Simulation summary

PBE+D3 run on BiSbSTe₂ (R3m, No. 160), atomically thin sheet, 2-layer stack (remark: doubtful) finished: electron affinity χ = 4.00 eV
LDA run on CsCl-type FeRh, (110)-oriented surface, t_film = 6.3 Å finished: E_vac − E_F = 5.25 eV
r²SCAN run on KNa₅Sb₂ (P3m1, No. 156) finished: m_h* (harmonic average over directions) = 0.747 m0, mixing enthalpy with respect to P63/mmc Na₃Sb and P63/mmc K₃Sb = 9.307 meV/atom
WC run on InAlP₂, (112̄0)-cut slab, film thickness ~8 Å, {110}-oriented with respect to the parent cubic axes, Sb in place of the outermost P finished: electron affinity χ = 3.83 eV
GGA-PBEsol run on Ge₃Si₂C (Cm, No. 8), neutral germanium vacancy defect (site 2 of 6), simulation box of 36 atoms finished: largest displacement of a host atom = 0.510 Å
GGA-PBEsol run on SiGeO₄ (C222₁, No. 20) finished: E_f = -2.24 eV/atom
PBEsol+D3(BJ) run on zinc-blende GaAs, cadmium on the gallium site, 1 out of 16 finished: computed E_LUMO − E_HOMO = 0.000 eV
LDA run on Pb2TeS (P4/mmm) finished: average volume per atom = 28.9 A^3/atom
optB86b-vdW run on L12 Fe₃Pt (Pm3̄m, No. 221) finished: mean density of states in a window of roughly ±0.4 eV centred on E_F = 1.223 states/eV per atom, spin polarisation in the vicinity of the Fermi level = -28.29 %, largest on-site spin moment = 2.547 μB; vs experiment: ordered moment 2.7 μB (Cu3Au type, for Fe, 4.2 K, atomically ordered)
GGA-PBE run on Pt₂GeSi (Pmn2₁, No. 31) (remark: doubtful: it includes the strain energy of another functional's geometry) finished: E_f = -0.56 eV/atom
LDA run on VCoSi (Pnma), (010) surface, 7.1 Å film (remark: doubtful: it includes the strain energy of another functional's geometry) finished: E_surf = 3.51 J/m2
PW91 run on BiTeCl (P63mc), sheet, 3 layers (remark: doubtful) finished: VBM depth below vacuum = 6.91 eV